Computed values

## HfSiO4 [I41/amd], Fe on Hf's site, net spin 7 μB at charge +1 and 6 μB at charge 0, in a metastable form at charge 0
DD-r2SCAN results
remark: such values missed their lab check
vertical emission energy for radiative capture of an electron by the defect in charge state +1: 5.99 eV
vertical optical transition energy for hole ionization at q = +1: 2.59 eV

## baddeleyite-type HfO2, vacancy-C pair (Va_O–C_O), O sites with 4 Hf ligands, mean bond length 2.20 Å, and 3 Hf ligands, mean bond length 2.08 Å, net spin moment 0 μB when the charge is +2 and 1 μB when it is +1, metastable geometry at charge +2
r2SCAN results
remark: one charge is never the lowest (negative U); a lower electronic state was found; such energies were too low in their lab check
vertical emission energy for radiative capture of an electron by the defect in charge state +2: 0.42 eV

## zinc-blende GaAs [F-43m], interstitial Ti, net spin 2 μB at charge +2 and 3 μB at charge +1
r2SCAN results
remark: such energies were too low in their lab check
vertical emission energy for radiative capture of an electron by the defect in charge state +2: 0.54 eV
vertical excitation energy from the defect level to the CBM, initial charge state +1: 0.75 eV
vertical luminescence energy for valence-band hole capture, initial defect charge +1: 0.20 eV
vertical optical transition energy for hole ionization at q = +2: 0.42 eV

## monoclinic Ga2O3, O-H pair (O_i–H_i), total magnetic moment 1 μB for q = 0 and 0 μB for q = -1, metastable configuration at q = -1
DD-r2SCAN results
remark: one charge is never the lowest (negative U); such values missed their lab check
vertical emission energy for radiative capture of an electron by the defect in charge state 0: 0.13 eV
vertical excitation energy from the defect level to the CBM, initial charge state -1: 4.23 eV

## sphalerite ZnTe, Fe at the Zn position (Fe_Zn), N↑ − N↓ equivalent to 4 μB at q = 0 and 3 μB at q = -1
HISS results
remark: such values missed their lab check
vertical emission energy for radiative capture of an electron by the defect in charge state 0: 0.45 eV
vertical excitation energy from the defect level to the CBM, initial charge state -1: 0.73 eV
vertical luminescence energy for valence-band hole capture, initial defect charge -1: 1.90 eV
vertical optical transition energy for hole ionization at q = 0: 2.18 eV

## 4H-SiC, C-Sc pair (C_i–Sc_Si), at the k site of Si, total magnetic moment 0 μ_B for q = +1 and 1 μ_B for q = 0
HSE06 results
remark: such energies were too low in their lab check
vertical emission energy for radiative capture of an electron by the defect in charge state +1: 0.85 eV
vertical excitation energy from the defect level to the CBM, initial charge state 0: 2.29 eV
vertical luminescence energy for valence-band hole capture, initial defect charge 0: 0.85 eV
vertical optical transition energy for hole ionization at q = +1: 2.29 eV

## diamond-cubic Ge, As–vacancy pair (Va_Ge–As_Ge), N↑ − N↓ equivalent to 1 μB at q = -2 and 0 μB at q = -3
HISS results
remark: such values missed their lab check
vertical emission energy for radiative capture of an electron by the defect in charge state -2: 0.13 eV
vertical excitation energy from the defect level to the CBM, initial charge state -3: 0.36 eV
vertical luminescence energy for valence-band hole capture, initial defect charge -3: 0.70 eV
vertical optical transition energy for hole ionization at q = -2: 0.93 eV

## MgO [Fm-3m], Co on Mg's site, net spin 0 μB at charge +1 and 1 μB at charge 0, in a metastable form at charge 0
HISS results
remark: the spin is unsure; a lower electronic state was found; such values missed their lab check
vertical emission energy for radiative capture of an electron by the defect in charge state +1: 3.25 eV
vertical excitation energy from the defect level to the CBM, initial charge state 0: 6.73 eV
vertical luminescence energy for valence-band hole capture, initial defect charge 0: 1.08 eV
vertical optical transition energy for hole ionization at q = +1: 4.56 eV